Relaxed structures from a DFT study of Fe at the Σ11 (113)[1-10] symmetric tilt grain boundary in fcc Cu

They can include metastable forms and reference structures, such as a clean host or a free molecule. Learned potentials proposed many of the starting structures, and made any amorphous part.

A slab (Cu175Fe, net moment 3.1 μB), relaxed in r2SCAN with the first 24 atoms held:
176
Lattice="5.0567 -8.3857 0 5.0567 8.3857 0 0 0 35.59" pbc="T T F"
Cu 3.157 -3.975 16.061
Cu 5.686 -3.975 16.061
Cu 1.893 0.218 16.061
Cu 4.422 0.218 16.061
Cu 6.95 0.218 16.061
Cu 9.479 0.218 16.061
Cu 3.157 4.411 16.061
Cu 5.686 4.411 16.061
Cu 5.686 -6.247 17.254
Cu 1.893 -2.054 17.254
Cu 4.422 -2.054 17.254
Cu 6.95 -2.054 17.254
Cu 3.158 2.139 17.254
Cu 5.686 2.139 17.254
Cu 8.214 2.139 17.254
Cu 4.422 6.332 17.254
Cu 3.157 -3.977 18.452
Cu 5.686 -3.977 18.452
Cu 1.893 0.216 18.452
Cu 4.422 0.216 18.452
Cu 6.95 0.216 18.452
Cu 9.479 0.216 18.452
Cu 3.157 4.409 18.452
Cu 5.686 4.409 18.452
Cu 4.449 -4.37 6.506
Cu 6.978 -4.37 6.506
Cu 0.657 -0.177 6.507
Cu 3.185 -0.177 6.507
Cu 5.713 -0.177 6.506
Cu 8.242 -0.177 6.506
Cu 4.449 4.015 6.506
Cu 6.977 4.016 6.507
Cu 4.449 -6.657 7.431
Cu 3.185 -2.464 7.431
Cu 5.713 -2.464 7.431
Cu 8.242 -2.464 7.431
Cu 1.921 1.729 7.43
Cu 4.449 1.728 7.431
Cu 6.978 1.728 7.431
Cu 5.713 5.921 7.431
Cu 3.183 -4.776 8.559
Cu 5.711 -4.776 8.559
Cu 1.919 -0.584 8.559
Cu 4.447 -0.583 8.559
Cu 6.975 -0.583 8.559
Cu 9.504 -0.583 8.559
Cu 3.183 3.609 8.559
Cu 5.711 3.61 8.559
Cu 5.709 -7.044 9.623
Cu 1.916 -2.851 9.624
Cu 4.444 -2.851 9.624
Cu 6.973 -2.851 9.624
Cu 3.18 1.342 9.624
Cu 5.708 1.342 9.624
Cu 8.237 1.342 9.624
Cu 4.444 5.534 9.624
Cu 4.44 -5.135 10.709
Cu 6.969 -5.134 10.709
Cu 0.648 -0.942 10.709
Cu 3.176 -0.942 10.709
Cu 5.705 -0.941 10.709
Cu 8.233 -0.941 10.709
Cu 4.44 3.251 10.709
Cu 6.969 3.251 10.709
Cu 3.171 -3.225 11.782
Cu 5.699 -3.225 11.782
Cu 1.907 0.968 11.782
Cu 4.435 0.968 11.782
Cu 6.963 0.968 11.782
Cu 9.492 0.968 11.782
Cu 3.171 5.161 11.782
Cu 5.699 5.161 11.782
Cu 5.695 -5.515 12.87
Cu 1.903 -1.322 12.87
Cu 4.431 -1.322 12.87
Cu 6.96 -1.322 12.87
Cu 3.167 2.871 12.87
Cu 5.695 2.871 12.87
Cu 8.224 2.871 12.87
Cu 4.431 7.064 12.87
Cu 4.427 -3.604 13.928
Cu 6.956 -3.605 13.928
Cu 0.635 0.588 13.928
Cu 3.163 0.588 13.928
Cu 5.691 0.588 13.928
Cu 8.22 0.588 13.928
Cu 4.427 4.781 13.928
Cu 6.956 4.781 13.928
Cu 4.425 -5.892 15.046
Cu 3.161 -1.7 15.046
Cu 5.69 -1.7 15.046
Cu 8.218 -1.7 15.046
Cu 1.897 2.493 15.046
Cu 4.425 2.493 15.046
Cu 6.954 2.493 15.046
Cu 5.69 6.686 15.046
Cu 4.426 -5.894 19.461
Cu 3.161 -1.701 19.46
Cu 5.69 -1.702 19.462
Cu 8.218 -1.702 19.461
Cu 1.897 2.491 19.461
Cu 4.425 2.492 19.461
Cu 6.954 2.493 19.462
Cu 5.69 6.684 19.46
Cu 4.429 -3.604 20.587
Cu 6.958 -3.606 20.588
Cu 0.637 0.588 20.587
Cu 3.166 0.588 20.586
Cu 5.696 0.588 20.585
Cu 8.22 0.588 20.585
Cu 4.43 4.782 20.588
Cu 6.958 4.781 20.588
Cu 5.696 -5.515 21.635
Cu 1.904 -1.323 21.634
Cu 4.433 -1.324 21.635
Cu 6.961 -1.324 21.635
Cu 3.169 2.87 21.635
Cu 5.697 2.87 21.635
Cu 8.225 2.869 21.635
Cu 4.433 7.062 21.635
Cu 3.172 -3.225 22.735
Cu 5.701 -3.225 22.736
Cu 1.908 0.97 22.729
Cu 4.439 0.966 22.73
Cu 6.964 0.966 22.735
Cu 9.49 0.966 22.73
Cu 3.172 5.161 22.736
Cu 5.7 5.161 22.736
Cu 4.439 -5.132 23.798
Cu 6.969 -5.132 23.799
Cu 0.65 -0.939 23.796
Cu 3.174 -0.94 23.796
Cu 5.703 -0.94 23.8
Cu 8.234 -0.939 23.799
Cu 4.441 3.254 23.798
Cu 6.969 3.25 23.798
Cu 5.707 -7.042 24.881
Cu 1.916 -2.852 24.89
Cu 4.442 -2.844 24.888
Cu 6.973 -2.845 24.89
Cu 3.182 1.343 24.881
Cu 5.708 1.344 24.889
Cu 8.238 1.345 24.888
Cu 4.447 5.543 24.888
Cu 3.184 -4.762 25.964
Cu 5.711 -4.756 25.964
Cu 1.92 -0.566 25.964
Cu 4.446 -0.567 25.967
Cu 6.977 -0.568 25.962
Cu 9.507 -0.567 25.967
Cu 3.186 3.629 25.963
Cu 5.713 3.623 25.964
Cu 4.457 -6.687 27.043
Cu 3.188 -2.493 27.039
Cu 5.716 -2.492 27.04
Cu 8.243 -2.491 27.04
Cu 4.448 1.699 27.044
Cu 6.981 1.697 27.031
Cu 5.715 5.892 27.039
Fe 1.925 1.714 27.065
Cu 4.452 -4.379 28.159
Cu 6.983 -4.366 28.178
Cu 0.662 -0.19 28.174
Cu 3.187 -0.189 28.174
Cu 5.717 -0.185 28.158
Cu 8.246 -0.185 28.159
Cu 4.457 4.006 28.159
Cu 6.983 4.007 28.158
Cu 5.72 -6.278 29.125
Cu 1.925 -2.099 29.094
Cu 4.457 -2.098 29.097
Cu 6.981 -2.074 29.097
Cu 3.191 2.108 29.126
Cu 5.726 2.1 29.086
Cu 8.241 2.1 29.086
Cu 4.449 6.287 29.097

A slab (Cu175Fe, net moment 3.2 μB), relaxed in r2SCAN with the first 24 atoms held:
176
Lattice="5.0567 -8.3857 0 5.0567 8.3857 0 0 0 35.59" pbc="T T F"
Cu 3.157 -3.975 16.061
Cu 5.686 -3.975 16.061
Cu 1.893 0.218 16.061
Cu 4.422 0.218 16.061
Cu 6.95 0.218 16.061
Cu 9.479 0.218 16.061
Cu 3.157 4.411 16.061
Cu 5.686 4.411 16.061
Cu 5.686 -6.247 17.254
Cu 1.893 -2.054 17.254
Cu 4.422 -2.054 17.254
Cu 6.95 -2.054 17.254
Cu 3.158 2.139 17.254
Cu 5.686 2.139 17.254
Cu 8.214 2.139 17.254
Cu 4.422 6.332 17.254
Cu 3.157 -3.977 18.452
Cu 5.686 -3.977 18.452
Cu 1.893 0.216 18.452
Cu 4.422 0.216 18.452
Cu 6.95 0.216 18.452
Cu 9.479 0.216 18.452
Cu 3.157 4.409 18.452
Cu 5.686 4.409 18.452
Cu 4.448 -4.371 6.507
Cu 6.976 -4.371 6.507
Cu 0.656 -0.178 6.507
Cu 3.184 -0.178 6.507
Cu 5.712 -0.178 6.507
Cu 8.241 -0.178 6.507
Cu 4.448 4.015 6.507
Cu 6.976 4.015 6.507
Cu 4.448 -6.658 7.431
Cu 3.184 -2.465 7.431
Cu 5.712 -2.465 7.431
Cu 8.241 -2.465 7.431
Cu 1.92 1.728 7.431
Cu 4.448 1.728 7.431
Cu 6.976 1.728 7.431
Cu 5.713 5.921 7.431
Cu 3.182 -4.777 8.559
Cu 5.71 -4.777 8.559
Cu 1.918 -0.584 8.559
Cu 4.446 -0.584 8.559
Cu 6.974 -0.584 8.559
Cu 9.503 -0.584 8.559
Cu 3.182 3.609 8.559
Cu 5.71 3.609 8.559
Cu 5.707 -7.045 9.624
Cu 1.915 -2.852 9.624
Cu 4.443 -2.852 9.624
Cu 6.972 -2.852 9.624
Cu 3.179 1.341 9.624
Cu 5.707 1.341 9.624
Cu 8.236 1.341 9.624
Cu 4.443 5.534 9.624
Cu 4.44 -5.135 10.709
Cu 6.968 -5.135 10.709
Cu 0.647 -0.942 10.709
Cu 3.175 -0.942 10.709
Cu 5.704 -0.942 10.709
Cu 8.232 -0.942 10.709
Cu 4.44 3.251 10.709
Cu 6.968 3.251 10.709
Cu 3.17 -3.225 11.782
Cu 5.699 -3.225 11.782
Cu 1.906 0.968 11.781
Cu 4.434 0.968 11.782
Cu 6.963 0.968 11.782
Cu 9.491 0.968 11.782
Cu 3.17 5.161 11.782
Cu 5.699 5.161 11.782
Cu 5.695 -5.515 12.87
Cu 1.902 -1.323 12.87
Cu 4.431 -1.323 12.87
Cu 6.959 -1.322 12.87
Cu 3.166 2.87 12.87
Cu 5.695 2.87 12.87
Cu 8.223 2.87 12.87
Cu 4.431 7.063 12.87
Cu 4.427 -3.605 13.928
Cu 6.955 -3.605 13.928
Cu 0.634 0.588 13.928
Cu 3.163 0.588 13.928
Cu 5.691 0.588 13.928
Cu 8.22 0.588 13.928
Cu 4.427 4.781 13.928
Cu 6.955 4.781 13.928
Cu 4.425 -5.893 15.046
Cu 3.161 -1.7 15.046
Cu 5.689 -1.7 15.046
Cu 8.218 -1.7 15.046
Cu 1.897 2.493 15.046
Cu 4.425 2.493 15.046
Cu 6.954 2.493 15.046
Cu 5.689 6.686 15.046
Cu 4.425 -5.894 19.462
Cu 3.16 -1.701 19.461
Cu 5.689 -1.702 19.461
Cu 8.217 -1.701 19.461
Cu 1.896 2.492 19.46
Cu 4.425 2.491 19.462
Cu 6.953 2.491 19.46
Cu 5.689 6.684 19.461
Cu 4.429 -3.605 20.587
Cu 6.957 -3.605 20.587
Cu 0.637 0.588 20.587
Cu 3.164 0.588 20.587
Cu 5.693 0.587 20.587
Cu 8.222 0.587 20.587
Cu 4.428 4.78 20.587
Cu 6.957 4.781 20.588
Cu 5.696 -5.517 21.635
Cu 1.903 -1.324 21.635
Cu 4.432 -1.323 21.634
Cu 6.96 -1.325 21.634
Cu 3.167 2.869 21.635
Cu 5.696 2.868 21.634
Cu 8.224 2.869 21.633
Cu 4.431 7.062 21.633
Cu 3.171 -3.227 22.733
Cu 5.699 -3.226 22.735
Cu 1.906 0.967 22.736
Cu 4.435 0.967 22.735
Cu 6.963 0.966 22.732
Cu 9.491 0.967 22.734
Cu 3.17 5.16 22.735
Cu 5.698 5.159 22.733
Cu 4.439 -5.135 23.797
Cu 6.967 -5.131 23.801
Cu 0.645 -0.941 23.797
Cu 3.175 -0.941 23.797
Cu 5.704 -0.943 23.798
Cu 8.231 -0.942 23.799
Cu 4.439 3.251 23.798
Cu 6.967 3.251 23.797
Cu 5.708 -7.039 24.887
Cu 6.972 -2.851 24.891
Cu 1.915 -2.849 24.884
Cu 4.442 -2.849 24.886
Cu 3.178 1.346 24.886
Cu 5.709 1.341 24.885
Cu 8.235 1.342 24.886
Cu 4.444 5.536 24.887
Cu 3.182 -4.762 25.961
Cu 5.712 -4.759 25.973
Cu 1.918 -0.565 25.959
Cu 4.444 -0.568 25.959
Cu 6.975 -0.573 25.965
Cu 9.507 -0.567 25.959
Cu 3.182 3.626 25.973
Cu 5.711 3.623 25.961
Cu 4.45 -6.686 27.031
Cu 3.182 -2.494 27.034
Cu 5.71 -2.493 27.038
Cu 8.245 -2.493 27.038
Cu 1.92 1.709 27.041
Cu 4.448 1.699 27.031
Cu 6.977 1.701 27.032
Cu 5.717 5.893 27.033
Cu 4.434 -4.386 28.165
Cu 0.662 -0.191 28.154
Cu 3.184 -0.191 28.154
Cu 5.707 -0.175 28.15
Cu 8.253 -0.175 28.15
Cu 4.467 4.001 28.165
Cu 6.979 4.009 28.159
Fe 6.979 -4.349 28.256
Cu 5.699 -6.304 29.105
Cu 1.923 -2.093 29.09
Cu 4.459 -2.096 29.09
Cu 6.98 -2.032 29.113
Cu 3.202 2.083 29.105
Cu 5.723 2.099 29.089
Cu 8.235 2.099 29.09
Cu 4.444 6.29 29.09

A slab (Cu175Fe, net moment 3.2 μB), relaxed in r2SCAN with the first 24 atoms held:
176
Lattice="5.0567 -8.3857 0 5.0567 8.3857 0 0 0 35.59" pbc="T T F"
Cu 3.157 -3.975 16.061
Cu 5.686 -3.975 16.061
Cu 1.893 0.218 16.061
Cu 4.422 0.218 16.061
Cu 6.95 0.218 16.061
Cu 9.479 0.218 16.061
Cu 3.157 4.411 16.061
Cu 5.686 4.411 16.061
Cu 5.686 -6.247 17.254
Cu 1.893 -2.054 17.254
Cu 4.422 -2.054 17.254
Cu 6.95 -2.054 17.254
Cu 3.158 2.139 17.254
Cu 5.686 2.139 17.254
Cu 8.214 2.139 17.254
Cu 4.422 6.332 17.254
Cu 3.157 -3.977 18.452
Cu 5.686 -3.977 18.452
Cu 1.893 0.216 18.452
Cu 4.422 0.216 18.452
Cu 6.95 0.216 18.452
Cu 9.479 0.216 18.452
Cu 3.157 4.409 18.452
Cu 5.686 4.409 18.452
Cu 4.448 -4.371 6.507
Cu 6.976 -4.371 6.507
Cu 0.655 -0.178 6.507
Cu 3.184 -0.178 6.507
Cu 5.712 -0.178 6.506
Cu 8.24 -0.178 6.507
Cu 4.448 4.015 6.506
Cu 6.976 4.015 6.506
Cu 4.448 -6.658 7.431
Cu 3.184 -2.465 7.431
Cu 5.712 -2.465 7.431
Cu 8.241 -2.465 7.431
Cu 1.92 1.728 7.431
Cu 4.448 1.728 7.431
Cu 6.976 1.728 7.431
Cu 5.712 5.92 7.431
Cu 3.182 -4.777 8.559
Cu 5.71 -4.777 8.559
Cu 1.917 -0.584 8.559
Cu 4.446 -0.584 8.559
Cu 6.974 -0.584 8.559
Cu 9.503 -0.584 8.559
Cu 3.182 3.609 8.559
Cu 5.71 3.609 8.559
Cu 5.707 -7.045 9.623
Cu 1.915 -2.852 9.624
Cu 4.443 -2.852 9.624
Cu 6.971 -2.852 9.623
Cu 3.179 1.341 9.624
Cu 5.707 1.341 9.624
Cu 8.235 1.341 9.624
Cu 4.443 5.534 9.624
Cu 4.439 -5.135 10.709
Cu 6.968 -5.135 10.709
Cu 0.647 -0.942 10.71
Cu 3.175 -0.942 10.709
Cu 5.704 -0.942 10.709
Cu 8.232 -0.942 10.709
Cu 4.439 3.251 10.709
Cu 6.968 3.251 10.709
Cu 3.17 -3.225 11.782
Cu 5.699 -3.225 11.782
Cu 1.906 0.968 11.782
Cu 4.434 0.968 11.782
Cu 6.963 0.968 11.782
Cu 9.491 0.968 11.781
Cu 3.17 5.161 11.782
Cu 5.699 5.161 11.782
Cu 5.695 -5.515 12.87
Cu 1.902 -1.323 12.871
Cu 4.43 -1.323 12.87
Cu 6.959 -1.323 12.87
Cu 3.166 2.87 12.87
Cu 5.695 2.87 12.87
Cu 8.223 2.87 12.87
Cu 4.43 7.063 12.871
Cu 4.427 -3.605 13.928
Cu 6.955 -3.605 13.928
Cu 0.634 0.588 13.928
Cu 3.163 0.588 13.928
Cu 5.691 0.588 13.928
Cu 8.22 0.588 13.928
Cu 4.427 4.781 13.928
Cu 6.955 4.781 13.928
Cu 4.425 -5.893 15.046
Cu 3.161 -1.7 15.046
Cu 5.689 -1.7 15.045
Cu 8.218 -1.7 15.046
Cu 1.897 2.493 15.046
Cu 4.425 2.493 15.046
Cu 6.953 2.493 15.046
Cu 5.689 6.686 15.046
Cu 4.425 -5.894 19.461
Cu 3.161 -1.701 19.461
Cu 5.689 -1.702 19.462
Cu 8.217 -1.702 19.461
Cu 1.897 2.491 19.461
Cu 4.425 2.491 19.462
Cu 6.953 2.491 19.461
Cu 5.689 6.684 19.461
Cu 4.429 -3.605 20.588
Cu 6.957 -3.605 20.588
Cu 0.636 0.587 20.588
Cu 3.164 0.587 20.587
Cu 5.693 0.587 20.584
Cu 8.222 0.587 20.587
Cu 4.428 4.78 20.587
Cu 6.958 4.78 20.587
Cu 5.696 -5.517 21.635
Cu 1.904 -1.325 21.634
Cu 4.432 -1.325 21.636
Cu 6.96 -1.325 21.635
Cu 3.166 2.869 21.635
Cu 5.696 2.869 21.634
Cu 8.225 2.868 21.635
Cu 4.431 7.061 21.634
Cu 3.171 -3.227 22.735
Cu 5.699 -3.227 22.736
Cu 1.906 0.967 22.737
Cu 4.435 0.966 22.73
Cu 6.962 0.966 22.73
Cu 9.492 0.967 22.736
Cu 3.17 5.159 22.734
Cu 5.699 5.159 22.733
Cu 4.44 -5.134 23.802
Cu 6.966 -5.134 23.802
Cu 0.646 -0.942 23.796
Cu 3.176 -0.942 23.798
Cu 5.703 -0.943 23.8
Cu 8.229 -0.942 23.798
Cu 4.438 3.251 23.798
Cu 6.967 3.251 23.797
Cu 5.707 -7.04 24.89
Cu 1.916 -2.85 24.884
Cu 4.444 -2.849 24.89
Cu 6.971 -2.85 24.891
Cu 3.183 1.343 24.884
Cu 5.707 1.338 24.881
Cu 8.231 1.343 24.883
Cu 4.442 5.535 24.885
Cu 3.182 -4.76 25.964
Cu 5.711 -4.763 25.975
Cu 1.92 -0.568 25.957
Cu 4.446 -0.567 25.969
Cu 6.977 -0.567 25.968
Cu 9.502 -0.568 25.957
Cu 3.183 3.625 25.964
Cu 5.711 3.618 25.959
Cu 4.44 -6.687 27.034
Cu 3.183 -2.487 27.033
Cu 5.714 -2.489 27.036
Cu 8.245 -2.487 27.033
Cu 1.929 1.699 27.034
Cu 4.455 1.7 27.032
Cu 6.972 1.7 27.031
Cu 5.714 5.881 27.024
Cu 0.659 -0.22 28.135
Cu 4.453 -4.372 28.167
Cu 6.978 -4.371 28.168
Cu 3.181 -0.174 28.175
Cu 5.716 -0.178 28.165
Cu 8.25 -0.174 28.174
Cu 4.453 4.015 28.156
Cu 6.978 4.015 28.157
Fe 5.72 -6.349 29.12
Cu 1.924 -2.094 29.089
Cu 4.45 -2.083 29.087
Cu 6.982 -2.083 29.087
Cu 3.213 2.12 29.096
Cu 5.716 2.11 29.093
Cu 8.22 2.119 29.093
Cu 4.451 6.291 29.089
